Calculated properties

At the r²SCAN level, vacancy-assisted iridium migration in Si3 Ti5 [P6_3/mcm, hexagonal] (Ti sublattice, paired with V_Ti, rich limits at the elemental references or the onset of spontaneous vacancy formation, other compounds not considered) (remark: this method missed its lab check; diffusion in real samples may be far faster) shows an activation energy of diffusion with equilibrium vacancies (Ti-rich) of 5.57 eV and an activation energy of diffusion with equilibrium vacancies (Si-rich) of 4.27 eV. According to optB86b-vdW on r2SCAN geometries, vacancy-assisted beryllium migration in C1 Nb1 [Fm-3m, cubic] (Nb sublattice, paired with V_Nb, rich limits at the elemental references or the onset of spontaneous vacancy formation, other compounds not considered) (remark: the same calculation in r2SCAN missed its lab check; diffusion in real samples may be far faster) has an activation energy of diffusion with equilibrium vacancies (Nb-rich) of 6.81 eV and an activation energy of diffusion with equilibrium vacancies (C-rich) of 6.69 eV. At the optB86b-vdW on r2SCAN geometries level, vacancy-assisted cobalt migration in Al2 Pt1 [Fm-3m, cubic] (Al sublattice, paired with V_Al, rich limits at the elemental references or the onset of spontaneous vacancy formation, other compounds not considered) (remark: the same calculation in r2SCAN missed its lab check; diffusion in real samples may be far faster) shows an activation energy of diffusion with equilibrium vacancies (Pt-rich) of 2.01 eV and an activation energy of diffusion with equilibrium vacancies (Al-rich) of 3.34 eV. At the optB86b-vdW on r2SCAN geometries level, Os migration by the vacancy mechanism in RhAl [Pm-3m] (starting from Os on Al's site and a vacancy of Al, whose lowest pair has Os moved to Rh's site, rich limits set by the pure elements or spontaneous vacancies, ignoring other compounds) (remark: the same calculation in r2SCAN missed its lab check; an upper bound; diffusion in real samples may be far faster) shows an activation energy of diffusion with equilibrium vacancies (Rh-rich) of 1.75 eV and an activation energy of diffusion with equilibrium vacancies (Al-rich) of 3.49 eV.